Simulation summary

crystal & system & method & remark & result \\
\hline
reaction in water from reactants H₃PO₄ and Si(SiH₃)₃(NHSiH₃) to products SiH₃(NH₂) and Si(SiH₃)₃(OP(O)(OH)₂) & undissociated molecules at 1 mol/L in pure water, no explicit solvent & DLPNO-CCSD(T)/CBS//B3LYP-D4 plus ωB97M-V/SMD solvation & checked against only a few measurements & ΔrG(25 °C) -24.9 kJ mol⁻¹ \\
aqueous-phase reaction of Ga(OH)₂(NHGaF₂(H₂O))(H₂O) with HCl to give Ga(OH)₂(NH₂)(H₂O) and GaF₂Cl(H₂O) & undissociated molecules at 1 mol/L in pure water, no explicit solvent & PBE0-D3(BJ)/SMD//B3LYP-D4 & checked against only a few measurements & ΔrG(25 °C) -58.6 kJ mol⁻¹ \\
aqueous reaction C2H8O2Si2 (SMILES C[Si]1(C)O[SiH2]O1) + H2O → Si(OH)(CH3)2(OSiH2OH) & undissociated molecules at 1 mol/L in pure water, no explicit solvent & LC-ωPBE-D3(BJ)/SMD//B3LYP-D4 & checked against only a few measurements & ΔrG(25 °C) -77.0 kJ mol⁻¹ \\
reaction of S(O)₂(OH)(OOH) with GeH₃(GeH₃) in water to give H₂SO₄ and GeH₃(OGeH₃) & undissociated molecules at 1 mol/L in pure water, no explicit solvent & DLPNO-CCSD(T)/CBS//B3LYP-D4 plus ωB97M-V/SMD solvation & checked against only a few measurements & ΔrG(25 °C) -373.1 kJ mol⁻¹ \\
the aqueous reaction SiF3(Si(GeH3)3) + H2O2 → SiF3(OSi(GeH3)3) + H2O & undissociated molecules at 1 mol/L in pure water, no explicit solvent & r2SCAN-D4/SMD//B3LYP-D4 & checked against only a few measurements & ΔrG(25 °C) -491.7 kJ mol⁻¹ \\
aqueous reaction H15FSi10 (SMILES F[SiH]1[SiH]2[SiH2][SiH]3[SiH2][SiH]([SiH2]2)[SiH2][SiH]1[SiH2]3) + NH2OH → H18FNOSi10 (SMILES NO[SiH](F)[SiH]1[SiH2][SiH]2[SiH2][SiH2][SiH2][SiH]([SiH2]2)[SiH2]1) & undissociated molecules at 1 mol/L in pure water, no explicit solvent & ωB97M-V/C-PCM//B3LYP-D4 & checked against only a few measurements & ΔrG(25 °C) -55.7 kJ mol⁻¹ \\
reaction of HF with GeH₂F(SiH₃) in water to give GeH₂F₂ and SiH₄ & undissociated molecules at 1 mol/L in pure water, no explicit solvent & r2SCAN-D4/SMD//B3LYP-D4 & checked against only a few measurements; the continuum hydrates HF too weakly & ΔrG(25 °C) -58.2 kJ mol⁻¹ \\
reaction in water with NH₃ and Ta(O)(OH)₂(OTa(O)(OH)₂) as reactants and Ta(O)(OH)₂(NH₂) and Ta(O)(OH)₃ as products & undissociated molecules at 1 mol/L in pure water, no explicit solvent & DLPNO-CCSD(T)/CBS//B3LYP-D4 plus ωB97M-V/SMD solvation & checked against only a few measurements & ΔrG(25 °C) 63.7 kJ mol⁻¹ \\
reaction in water with H₂O and In(NH₂)₂(NH₃)(NHIn(NH₂)₂(NH₃)) as reactants and In(OH)(NH₂)₂(NH₃) and In(NH₂)₃(NH₃) as products & undissociated molecules at 1 mol/L in pure water, no explicit solvent & ωB97M-V/SMD//B3LYP-D4 & checked against only a few measurements & ΔrG(25 °C) -23.9 kJ mol⁻¹; ΔrE (electronic) 8.1 kJ mol⁻¹ \\
reaction of H₂O with Ti(OH)₃(OSiF₃) in water to give SiF₃(OH) and Ti(OH)₄ & undissociated molecules at 1 mol/L in pure water, no explicit solvent & DLPNO-CCSD(T)/CBS//B3LYP-D4 plus ωB97M-V/SMD solvation & checked against only a few measurements & ΔrG(25 °C) 18.6 kJ mol⁻¹ \\
reaction of Si(CH₃)₂(OSiH₃)(CH₂CH₂CF₃) with H₂O in water to give Si(OH)(CH₃)₂(CH₂CH₂CF₃) and SiH₃(OH) & undissociated molecules at 1 mol/L in pure water, no explicit solvent & LC-ωPBE-D3(BJ)/SMD//B3LYP-D4 & checked against only a few measurements & ΔrG(25 °C) 11.9 kJ mol⁻¹ \\
reaction between H₃PO₄ and Zr(OH)₃(OSiF₃) in aqueous solution giving SiF₃(OP(O)(OH)₂) and Zr(OH)₄ & undissociated molecules at 1 mol/L in pure water, no explicit solvent & ωB97M-V/C-PCM//B3LYP-D4 & checked against only a few measurements & ΔrG(25 °C) 47.4 kJ mol⁻¹ \\
conversion of SiF₃(N(CH₃)(SiH₃)) and H₂O into SiH₃(NHCH₃) and SiF₃(OH) in water & undissociated molecules at 1 mol/L in pure water, no explicit solvent & LC-ωPBE-D3(BJ)/SMD//B3LYP-D4 & checked against only a few measurements & ΔrG(25 °C) -31.3 kJ mol⁻¹ \\
reaction in water with H₂O₂ and Sn(OH)₃(OSnF(OH)₂) as reactants and SnF(OH)₂(OOH) and Sn(OH)₄ as products & undissociated molecules at 1 mol/L in pure water, no explicit solvent & ωB97M-V/C-PCM//B3LYP-D4 & checked against only a few measurements & ΔrG(25 °C) 19.8 kJ mol⁻¹ \\
reaction between H₃PO₄ and Sn(OH)₃(NHSnF₃) in aqueous solution giving SnF₃(OP(O)(OH)₂) and Sn(OH)₃(NH₂) & undissociated molecules at 1 mol/L in pure water, no explicit solvent & LC-ωPBE-D3(BJ)/SMD//B3LYP-D4 & checked against only a few measurements & ΔrG(25 °C) 12.6 kJ mol⁻¹ \\
aqueous reaction H3PO4 + H8O13Si8 (SMILES O[Si]12O[SiH]3O[SiH]4O[SiH]5O[SiH](O3)O[SiH](O[SiH](O5)O[SiH](O4)O1)O2) → H2O + H9O16PSi8 (SMILES O=P(O)(O)O[Si]12O[SiH]3O[SiH]4O[SiH]5O[SiH](O3)O[SiH](O[SiH](O5)O[SiH](O4)O1)O2) & undissociated molecules at 1 mol/L in pure water, no explicit solvent & ωB97M-V/C-PCM//B3LYP-D4 & checked against only a few measurements & ΔrG(25 °C) 17.3 kJ mol⁻¹ \\
reaction of H₂O₂ with Ge(GeH₃)(OGeH₃)₃ in water to give H₂O and Ge(OGeH₃)₄ & undissociated molecules at 1 mol/L in pure water, no explicit solvent & ωB97M-V/C-PCM//B3LYP-D4 & checked against only a few measurements & ΔrG(25 °C) -366.8 kJ mol⁻¹ \\
aqueous reaction H2O + H16Ge10 (SMILES [GeH2]1[GeH]2[GeH2][GeH]3[GeH2][GeH]1[GeH2][GeH]([GeH2]2)[GeH2]3) → H18Ge10O (SMILES [OH][GeH]1[GeH2][GeH]2[GeH2][GeH]([GeH3])[GeH2][GeH]([GeH2]1)[GeH2]2) & undissociated molecules at 1 mol/L in pure water, no explicit solvent & LC-ωPBE-D3(BJ)/SMD//B3LYP-D4 & checked against only a few measurements & ΔrG(25 °C) 56.1 kJ mol⁻¹ \\
reaction between CH₃COOH and SiF(NHSiH₃)₃ in aqueous solution giving SiF(NHSiH₃)₂(OC(O)(CH₃)) and SiH₃(NH₂) & undissociated molecules at 1 mol/L in pure water, no explicit solvent & LC-ωPBE-D3(BJ)/SMD//B3LYP-D4 & checked against only a few measurements & ΔrG(25 °C) -4.5 kJ mol⁻¹ \\
reaction of Br₂ with GeH₂(GeH₃)₂ in water to give GeH₃Br and GeH₂Br(GeH₃) & undissociated molecules at 1 mol/L in pure water, no explicit solvent & LC-ωPBE-D3(BJ)/SMD//B3LYP-D4 & checked against only a few measurements & ΔrG(25 °C) -240.6 kJ mol⁻¹ \\
reaction in water with HF and Hf(OH)₃(NHHf(OH)₃) as reactants and Hf(OH)₃(NH₂) and HfF(OH)₃ as products & undissociated molecules at 1 mol/L in pure water, no explicit solvent & PBE0-D3(BJ)/SMD//B3LYP-D4 & checked against only a few measurements; the continuum hydrates HF too weakly & ΔrG(25 °C) -113.5 kJ mol⁻¹ \\
reaction of HF with GeF₃(NH₂) in water to give NH₃ and GeF₄ & undissociated molecules at 1 mol/L in pure water, no explicit solvent & ωB97M-V/C-PCM//B3LYP-D4 & checked against only a few measurements & ΔrG(25 °C) 1.7 kJ mol⁻¹ \\
the aqueous reaction H2O2 + Si(OH)3(SiH2SiH3) → H2O + Si(OH)3(OSiH2SiH3) & undissociated molecules at 1 mol/L in pure water, no explicit solvent & PBE0-D3(BJ)/SMD//B3LYP-D4 & checked against only a few measurements & ΔrG(25 °C) -508.2 kJ mol⁻¹ \\
reaction of SiH₂(NH₂)₂ with H₂O₂ in water to give SiH(OH)(NH₂)₂ and H₂O & undissociated molecules at 1 mol/L in pure water, no explicit solvent & DLPNO-CCSD(T)/CBS//B3LYP-D4 plus ωB97M-V/SMD solvation & checked against only a few measurements & ΔrG(25 °C) -458.1 kJ mol⁻¹ \\